TiAl₇ [Fm3̄m], neutral vacant Al site (next to 12 Al), 32-atom simulation cell, Al-rich chemical potentials by PBEsol → formation energy 0.11 eV
Hf₄Zr₃N₇ [C2/m], neutral O interstitial, 42-atom cell, chemical potentials of the pure elements by r2SCAN (remark: doubtful) → formation energy -1.04 eV
Sr₂Pt₄GaAl₃ [P4̄m2], neutral vacant Pt site (site 2 of 3), 30-atom cell, chemical potentials of the pure elements by r2SCAN+D3(BJ)-ATM → formation energy 1.99 eV
RhAg3Zn4 [P4/mmm], neutral Zn-on-Rh antisite, 32-atom cell, from the pure elements by MACE-MPA-0 (machine-learned potential) → formation energy 0.79 eV
Ag₃AsO₄ [P1̄], neutral vacant O site (site 3 of 4), 32-atom cell, chemical potentials of the pure elements by r2SCAN → formation energy 1.82 eV
Pd₃Te₈ [R3̄], neutral Pd-on-Te antisite (4-fold site), 33-atom simulation cell, Pd-rich chemical potentials by r2SCAN+SOC (remark: doubtful: it includes the strain energy of another functional's geometry) → formation energy 0.27 eV
Zr2TiAl3 [P63/mmc], neutral Zr-on-Al antisite, 36-atom cell, from the pure elements by PBEsol → formation energy 1.24 eV
InGa₃Al₃N₇ [R3m], neutral vacant N site (site 2 of 7), 42-atom cell, chemical potentials of the pure elements by N12 (remark: doubtful: it includes the strain energy of another functional's geometry) → formation energy 2.83 eV
Zr3Ge [P1], neutral Zr vacancy (4-fold site), 32-atom cell, Zr-rich by PBEsol → formation energy 3.03 eV
Pb₅CdSe₃Te₃ [P1], neutral Cd-on-Te antisite (next to 6 Pb), 24-atom cell, chemical potentials of the pure elements by PET-OMat-S (machine-learned potential) → formation energy 1.77 eV
Zr₂Cu₂P₃ [P1̄], neutral vacant Cu site (6-fold site), 28-atom cell, chemical potentials of the pure elements by r2SCAN+SOC (remark: doubtful: it includes the strain energy of another functional's geometry) → formation energy 0.30 eV
CdIn₂SeTe₃ [P1], neutral Te-on-Cd antisite, 35-atom cell, chemical potentials of the pure elements by r2SCAN+SOC (remark: doubtful: it includes the strain energy of another functional's geometry) → formation energy 2.41 eV
GeSi₂C₂Sn [P1], neutral Sn-on-Ge antisite, 24-atom cell, chemical potentials of the pure elements by HSE06 (remark: doubtful: it includes the strain energy of another functional's geometry) → formation energy 1.86 eV
NaHgSe [C2/m], neutral Hg vacancy, 24-atom cell, from the pure elements by r2SCAN+D3(BJ) (remark: doubtful: it includes the strain energy of another functional's geometry) → formation energy 1.22 eV
Sc₆As₂Te₃Se [C2/m], neutral Se-on-As antisite, 36-atom cell, chemical potentials of the pure elements by r2SCAN → formation energy -0.18 eV
Rb2CdZn2S4 [C2/m], neutral Cd vacancy, 36-atom cell, from the pure elements by MACE-MPA-0 (machine-learned potential) → formation energy 2.08 eV